Computed values

hybrid DFT (HSE06) predicts that LiSrPO<sub>4</sub> (P6<sub>1</sub>, No. 169) has a calculated direct band gap of 7.13 eV.